| compound | symmetry | experimental value | theory | formation energy [eV per atom] |
|---|---|---|---|---|
| AlAs | P63, #173 | AlAs (zincblende, F-43m): formation enthalpy -116.3 kJ/mol (300 K) | r²SCAN+rVV10 | -0.56 |